First-principles data

Crystal & Symmetry & Case & Method & Remark & Strain energy Es [meV per atom] \\
\hline
PtAu2 & C2/m & -1.2% uniaxial strain along [100] & PBEsol & doubtful & 0.575 \\